Simulation summary

[r2SCAN+rVV10] SnPbCa2O6 [P21/c]: V/N = 12.9 Å^3/atom
[HSE06] Ti15Te10Br2 [Cm], close pair: mean density of states in a window of roughly ±0.4 eV centred on E_F = 0.541 states/eV per atom
[HSE06] Pb3SnS3Se [Cm]: calculated largest energy gap near the Fermi level = 0.333 eV, calculated HOMO-LUMO energy gap ΔE_HL = 0.333 eV
[PBEsol] (001) Au2PdMg8 surface [Immm], 12.5 Å film: γ_surf = 1.00 J/m2
[HSE06] Al7In6 [R-3m] (remark: doubtful: it includes the strain energy of another functional's geometry): ΔE_f = 0.11 eV atom⁻¹
[PBEsol+DMFT] ordered Hf0.8Ti0.2Zn [P4/mmm]: calculated E_g = 0.00 eV
[r2SCAN+SOC] WRb2Br6 [Fm-3m]: mean density of states in a window of roughly ±0.2 eV centred on E_F = 0.972 states/eV per atom
[MGGAC] (100) Sn6AuPdSb2 surface [C2], 17.4 Å film (remark: doubtful: the cells may differ in a second way, such as a distortion that only some of them made, so their differences needn't come from the stated change): workfunction = 4.55 eV
[HSE06] (110) AlNaSe2 surface [I-42d], 4.7 Å film: CBM depth below vacuum = 2.54 eV
[DD-RSH-CAM] Al3P2As [Pm], neutral V_As (site 1 of 2), 48-atom cell: calculated largest energy gap near the Fermi level = 1.076 eV, calculated HOMO-LUMO energy gap ΔE_HL = 0.784 eV, total magnetic moment per cell = 1 Bohr magnetons, maximum spin magnetic moment on a single atom = 0.059 Bohr magnetons
[r2SCAN] alpha-zinc orthovanadate, Fe_Zn (site 1 of 2), 1 in 6: total magnetic moment per cell = 4 Bohr magnetons, maximum spin magnetic moment on a single atom = 3.476 Bohr magnetons
[HSE06] Sc4CSn2 [I4/mmm], Si_C, 1 in 5: calculated HOMO-LUMO energy gap ΔE_HL = 0.000 eV
[SCAN+rVV10] FeLiCl4 [I-4] (remark: doubtful: it includes the strain energy of another functional's geometry): ΔE_f = -1.45 eV atom⁻¹
[PBEsol] Au3CuAg2I8 [C2]: V/N = 32.3 Å^3/atom
[HISS] Pd2Ge [P31m], Mn_Ge (site 1 of 2), 1 in 9: mean density of states in a window of roughly ±0.4 eV centred on E_F = 0.206 states/eV per atom, degree of spin polarisation around E_F = 3.34 %, total magnetic moment per cell = 5.053 Bohr magnetons, maximum spin magnetic moment on a single atom = 4.511 Bohr magnetons
[HISS] Cs4RhO4 [C2/m] (remark: doubtful): electron band mass = 2.51 m_0
[LDA] SrAl2As2 [P63/mmc], (11-20) surface, 8.0 Å film: calculated minimum direct energy gap = 0.623 eV
[PET-OMat-S (machine-learned potential)] (001) Cu5Au6Ni surface [Immm], 11.9 Å film: γ_surf = 1.11 J/m2
[GAM] (0001) Pd6La2B surface [P-3m1], 10.6 Å film (remark: doubtful: it includes the strain energy of another functional's geometry): γ_surf = 0.72 J/m2
[LDA] 2H-niobium disulfide [P63/mmc], La_Nb, 1 in 8: mean density of states in a window of roughly ±0.4 eV centred on E_F = 0.657 states/eV per atom
[HSE06] Nb3TaLi3CsS12 [R-3]: calculated density = 4.208 g/cm^3, average nearest-neighbor distance = 2.486 angstrom, lattice parameter a = 13.06 angstrom, lattice constant c = 7.999 angstrom, Ta–neighbour distance averaged over the 6 closest atoms = 2.433 angstrom, Nb–neighbour distance averaged over the 6 closest atoms = 2.438 angstrom
[vdW-DF-cx] TaNbV2N4 [P-6m2], O substituting for N (next to 3 Ta and 3 V), 1 in 16 (remark: doubtful: it includes the strain energy of another functional's geometry): substitutional energy = -0.74 eV
[HSE06] Be3N2, (10-10) film, about 7 Å thick, with Mg for the outermost Be: calculated E_g = 1.83 eV
[PBEsol] GeSbTe3, S_Te (next to 1 Ge and 2 Sb) in a sheet, 4.17% S (remark: doubtful): workfunction = 4.92 eV